Computed values

DD-RSH-CAM gives Er_Y in YAl3N4 (Cm, no. 8) (an ordered alloy) a r_min(Er–N), charge state q = +1 of 2.13 Å, an off-center displacement of Er (charge state +1) of 0.10 Å, a r_min(Er–N), charge state q = 0 of 2.12 Å and an off-center displacement of Er (charge state 0) of 0.00 Å.